When AuZnPS4 [I-4] (temperature: 300, doping: 19) is calculated with scattering in proportion to the density of states in r²SCAN with spin-orbit coupling, the Seebeck coefficient with 10¹⁹ electrons per cm³ at 300 K, with scattering in proportion to the density of states is -113 μV/K and the Seebeck coefficient with 10¹⁹ holes per cm³ at 300 K, with scattering in proportion to the density of states is 352 μV/K.
We ran r2SCAN meta-GGA on TiAlRbO4 [P21] and found that its formation energy is -3.05 eV/atom.